Al4N3P (space group I-42m) was studied in DFT (PBEsol), where its polycrystalline transverse sound velocity equals 5.350 km/s and its Debye temperature derived from elastic moduli equals 764.2 K.
Ge7C (space group Pm) was studied in HSE06 hybrid DFT, where its polycrystalline transverse sound velocity equals 3.397 km/s and its Debye temperature derived from elastic moduli equals 412.7 K.
Within DFT (PBEsol), LaYTa2O8 (space group P2, no. 3) is found to have a polycrystalline transverse sound velocity of 2.950 km/s and a Debye temperature derived from elastic moduli of 419.2 K.
BaSr3Mg2Sb2As2 (space group Cm) was studied in MACE-MPA-0 (machine-learned potential), where its polycrystalline transverse sound velocity equals 2.088 km/s and its Debye temperature derived from elastic moduli equals 216.0 K.
Within PET-OMAD-S (machine-learned potential), MgInAlSe3S (space group P1, no. 1) is found to have a polycrystalline transverse sound velocity of 1.968 km/s and a Debye temperature derived from elastic moduli of 221.0 K.
Mg2BN2I (space group C2/c, no. 15) was studied in DFT (PBEsol), where its polycrystalline transverse sound velocity equals 3.018 km/s and its Debye temperature derived from elastic moduli equals 395.8 K.
Within DFT (PBEsol), Rb2KInIBr3 (space group Pm, no. 6) is found to have a polycrystalline transverse sound velocity of 1.336 km/s and a Debye temperature derived from elastic moduli of 130.9 K.
Within r2SCAN meta-GGA, Sr2Nb2O7 (space group C2/m, no. 12) is found to have a polycrystalline transverse sound velocity of 2.346 km/s and a Debye temperature derived from elastic moduli of 301.3 K.